* ZrTiS6, sheet: HSE06 (remark: doubtful: it includes the strain energy of another functional's geometry) mixing enthalpy ΔH_mix with respect to TiS₃ and ZrS₃ in the same 2D structure 17.76 meV per atom